First-principles data

We ran transition-state theory on optB88-vdW//r2SCAN+rVV10 on Mo(CO)6 adsorbed on a full inhibitor layer of (dimethylamino)dimethyl(octyl)silane (bound by SiMe2(nOct)(NMe2) → SiC12H28N* + ½ H2; 1.1 per nm²) on bare TiN(100) surface (slab cell with a surface area of 1.78 nm²) (remark: not checked against measurements; with estimated vibrations) and found that its Arrhenius activation energy Ea,des for desorption of the intact molecule, T = 250 °C is 1.01 eV, its 150 °C rate constant for desorption as the intact molecule, as log10(k/s⁻¹) is 6.8, its 250 °C rate constant for desorption as the intact molecule, as log10(k/s⁻¹) is 9.1 and its 350 °C rate constant for desorption as the intact molecule, as log10(k/s⁻¹) is 10.7.
We ran rev-vdW-DF2//r2SCAN+rVV10 on H2 adsorbed on a full inhibitor layer of acetic acid (bound by AcOH → C2H3O2* + ½ H2; 7.2 per nm²) on clean Pt(111) (slab cell with a surface area of 1.67 nm²) (remark: r2SCAN+rVV10 missed its lab check on layers' densities and losses; a bond of the adsorbed molecule is much longer than in the gas) and found that its molecular adsorption energy, E(surface + molecule) − E(surface) − E(molecule) is 0.07 eV.
We ran transition-state theory on ωB97M-V//r2SCAN+rVV10 on the reaction O-H* + Hf(NMe2)4 → O-Hf(NMe2)3* + HNMe2 (Hf(NMe2)4 = tetrakis(dimethylamido)hafnium) at a full inhibitor layer of (3-aminopropyl)triethoxysilane (bound by APTES + H* → SiC7H18NO2* + C2H6O; 1.7 per nm²) on amorphous HfO₂ with 6.7 OH per 100 Å² of surface (at a gas pressure of 10 Pa, in a 1.19 nm² simulation cell) (remark: not checked against measurements; from a constrained structure, not a true saddle; one patch of a glass that a learned potential made; the true top may be higher; with estimated vibrations) and found that its log10 of the surface reaction rate constant relative to the adsorbed state, k in s⁻¹, T = 250 °C is -4.2.
We ran r2SCAN+rVV10 on the reaction O-H* + Hf(OtBu)4 → O-Hf(OtBu)3* + tBuOH (Hf(OtBu)4 = tetrakis(tert-butoxo)hafnium) on amorphous InGaZnO4 with 6.9 OH per nm² (2.33 nm² cell) (remark: one patch of a glass that a learned potential made; the slab has a lower form) and found that its bond distance of the new Hf-O bond in the final state is 2.08 Å.
We ran rev-vdW-DF2//r2SCAN+rVV10 on the reaction O-H* + MoO2Cl2 → O-MoO2Cl* + HCl on Si₀.₅Ge₀.₅(100):OH,H with OH on Si and H on Ge in each dimer, alternating sides along the row (slab cell with a surface area of 1.22 nm²) (remark: r2SCAN+rVV10 missed its lab check on barriers; a lower, reacted state exists; one random arrangement of the alloy) and found that its reaction barrier from the adsorbed state is 0.58 eV.
When the reaction [C6H6N]* + MoCl5 → Cl* + [C6H6N]MoCl4 at a full inhibitor layer of aniline (bound by aniline + OH* → C6H6N* + H2O; 3.3 per nm²) on hydroxylated hexagonal La2O3(0001), with 10.0 OH per nm² (1.20 nm² cell) is calculated with rev-vdW-DF2//r2SCAN+rVV10 (remark: not checked against measurements; from a constrained structure, not a true saddle; the constraint may raise the top; the slab has a lower form; the surface has many forms, and lower ones may exist), the TS energy relative to separated reactants is -0.48 eV.
We ran transition-state theory on optB88-vdW//r2SCAN+rVV10 on the reaction [C2H5O]* + Ru(EtCp)2 → EtCp* + [C2H5O]Ru(EtCp) (Ru(EtCp)2 = bis(ethylcyclopentadienyl)ruthenium) at a full inhibitor layer of ethanol (bound by EtOH + OH* → C2H5O* + H2O; 3.4 per nm²), less one molecule per cell, on amorphous MoO3 with 4.1 OH per nm² (a model of molybdenum's native oxide) (1.46 nm² cell, gas at 10 Pa) (remark: not checked against measurements; no saddle was found; one patch of a glass that a learned potential made; the adsorbed precursor is ionized, so this holds only at about one per cell; the products lie above the transition state; with estimated vibrations) and found that its log10 of the net rate per site in s⁻¹ at 150 °C, ignoring competing reactions is -21.5, its log10 of the net rate per site in s⁻¹ at 250 °C, ignoring competing reactions is -16.2 and its log10 of the net rate per site in s⁻¹ at 350 °C, ignoring competing reactions is -13.1.
When the reaction O-H* + MoCl5 → O-MoCl4* + HCl at a full inhibitor layer of benzoic acid (bound by PhCOOH + OH* → C7H5O2* + H2O; 3.4 per nm²), less one molecule per cell, on amorphous SiO₂ with 4.1 OH per 100 Å² of surface (at a gas pressure of 10 Pa, in a 1.45 nm² simulation cell) is calculated with transition-state theory on r2SCAN+rVV10 (remark: not checked against measurements; one patch of a glass that a learned potential made; the slab has a lower form; with estimated vibrations), the log10 of the net rate per site in s⁻¹ at 250 °C, ignoring competing reactions is -4.7, the log10 of the net rate per site in s⁻¹ at 400 °C, ignoring competing reactions is -4.0 and the log10 of the net rate per site in s⁻¹ at 550 °C, ignoring competing reactions is -3.5.
We ran optB88-vdW//r2SCAN+rVV10 on the reaction Ge-H* + MoCl5 → Ge-Cl* + MoHCl4 on Ge(100) (2×1) reconstructed surface with every dimer atom capped by one H (slab cell with a surface area of 1.28 nm²) (remark: not checked against measurements) and found that its reaction energy from the separated reactants to the adsorbed products is -0.88 eV, its energy of the separated products relative to the separated reactants is -0.05 eV and its desorption energy of the gaseous by-product is 0.84 eV.
We ran r2SCAN+rVV10 on the reaction Ru(tmm)(CO)3 → Ru(tmm)(CO)2* + CO (Ru(tmm)(CO)3 = tricarbonyl(trimethylenemethane)ruthenium) at a full inhibitor layer of pyridine (bound by pyridine → pyridine*; 1.9 per nm²) on disordered RuO₂ on Ru(0001) with an OH density of 3.8 nm⁻² (ruthenium native-oxide model) (slab cell with a surface area of 1.57 nm²) (remark: not checked against measurements; one patch of a glass that a learned potential made; the reference layer relaxed to a lower form) and found that its energy of the separated products relative to the separated reactants is 0.44 eV.
We ran transition-state theory on optB88-vdW//r2SCAN+rVV10 on the reaction O-[C3H9Si]* + MoO2Cl2 → O-MoOCl2(O[C3H9Si])* at a full inhibitor layer of (dimethylamino)trimethylsilane (bound by SiMe3(NMe2) + H* → SiC3H9* + C2H7N; 2.8 per nm²) on hydroxylated wurtzite ZnO(0001) (5.6 bridging OH/nm²) (at a gas pressure of 10 Pa, in a 1.44 nm² simulation cell) (remark: not checked against measurements; from a constrained structure, not a true saddle; other bonds change too; the polar slab has an unscreened field; the top may be a constrained point on the way into the layer; with estimated vibrations) and found that its log10 of the net rate per site in s⁻¹ at 250 °C, ignoring competing reactions is -10.0, its log10 of the net rate per site in s⁻¹ at 400 °C, ignoring competing reactions is -8.1 and its log10 of the net rate per site in s⁻¹ at 550 °C, ignoring competing reactions is -7.0.
We ran r2SCAN+rVV10 on the reaction C3H7O* → C3H7* + O* at a full inhibitor layer of isopropanol (bound by iPrOH → C3H7O* + ½ H2; 4.0 per nm²) on clean W(110) (slab cell with a surface area of 1.48 nm²) (remark: an unconfirmed saddle; its electronic state is in doubt) and found that its Bader net atomic charge of the reacting W at the saddle point is 0.13 e, its Bader net atomic charge of the reacting C at the saddle point is 0.04 e and its Bader net atomic charge of the reacting O at the saddle point is -1.15 e.
We ran r2SCAN+rVV10 on the reaction N-H* + RuCp2 → N-Ru(C5H5)* + CpH (RuCp2 = bis(cyclopentadienyl)ruthenium) on amorphous Si3N4 with 4.3 F and 4.3 NH per nm² (1.16 nm² cell) (remark: not checked against measurements; its edge-sharing tetrahedra may be unusually reactive; one patch of a glass that a learned potential made; the slab has a lower form) and found that its reaction energy from the separated reactants to the adsorbed products is 0.73 eV, its energy of the separated products relative to the separated reactants is 2.58 eV and its desorption energy of the gaseous by-product is 1.85 eV.
When the reaction O-H* + MoCl5 → O-MoCl4* + HCl at a full inhibitor layer of acetic acid (bound by AcOH + OH* → C2H3O2* + H2O; 3.4 per nm²) on OH-terminated a-WO₃ (4.1 OH/nm²) as a model for tungsten native oxide (slab cell with a surface area of 1.46 nm²) is calculated with r2SCAN+rVV10 (remark: not checked against measurements; an unconfirmed saddle; may be too low, as electrons probably enter the slab's coarsely sampled conduction band; one patch of a glass that a learned potential made), the TS energy relative to separated reactants is 0.63 eV, the reaction barrier from the adsorbed state is 1.76 eV and the change in transition-state energy on inhibition, inhibited minus uninhibited, most favourable site on each surface is 0.83 eV.
When the initial uptake of Mo(CO)6 with no inhibitor on clean Mo(110) against amorphous HfO₂ bearing 6.7 F/nm² (gas-phase precursor at a pressure of 10 Pa) is calculated with transition-state theory on rev-vdW-DF2//r2SCAN+rVV10 (no better than guessing on published processes) (remark: this method missed its lab check on sticking probabilities; first steps on ideal surfaces, not a film's selectivity; one patch of a glass that a learned potential made; the slab has a lower form; this approach missed its lab check on selectivity; uptake on Mo(110) may be too high), the base-10 logarithm of the ratio of the uptake rate on Mo(110) to that on fluorinated HfO₂ at 150 °C is 14.6, the base-10 logarithm of the ratio of the uptake rate on Mo(110) to that on fluorinated HfO₂ at 250 °C is 12.7 and the base-10 logarithm of the ratio of the uptake rate on Mo(110) to that on fluorinated HfO₂ at 350 °C is 11.4.
We ran transition-state theory on optB88-vdW//r2SCAN+rVV10 on the reaction Hf(NMe2)4 → C8H23HfN4* + H* (by C-H scission; Hf(NMe2)4 = tetrakis(dimethylamido)hafnium) at a full inhibitor layer of aniline (bound by aniline → C6H6N* + H*; 4.5 per nm²), less one molecule per cell, on bare TiSi₂ (C54) (001) (at a gas pressure of 10 Pa, in a 1.57 nm² simulation cell) (remark: not checked against measurements; other bonds change too; the inhibitors move aside, over an unknown barrier; the slab has a lower form; with estimated vibrations) and found that its log10 of the surface reaction rate constant relative to the adsorbed state, k in s⁻¹, T = 250 °C is -11.0.